Simulation summary

Within DEVSIM and ngspice, from AMSET on HSE06's bands, Pb2Se11 [No. 4] is found to have a single-stage delay time τ_d in the ring oscillator of 5.5 ps and a RO energy/cycle per stage of 2.57 fJ.
Within DEVSIM and ngspice, from AMSET on HSE06's bands, Pb2Se5 [No. 5] (level: amset-hse06, length: 12, thickness: 3, oxide: 0.7, gates: 2, supply: 0.6, off: -8) is found to have a single-stage delay time τ_d in the ring oscillator of 7.7 ps and a RO energy/cycle per stage of 2.62 fJ.
PbSe4 [No. 4] was studied in DEVSIM and ngspice, from AMSET on HSE06's bands, where its single-stage delay time τ_d in the ring oscillator equals 6.0 ps and its RO energy/cycle per stage equals 2.60 fJ.